Simulation summary

compound, symmetry, method, result
Mg₂MnO₃, C2/m, r²SCAN+U, net spin moment 0.00 Bohr magnetons per atom
AgBaLaTe₃, Cmcm, r2SCAN, volume per atom 35.0 Å3/atom
NiGeAs₂O₆, R3, HSE06, "calculated smallest direct band-gap energy Eg,dir 4.40 eV"
RuSi₄P₄, P1, evGW0 from PBE, minimum vertical QP gap in eigenvalue-only self-consistent GW with fixed W (evGW0) 2.39 eV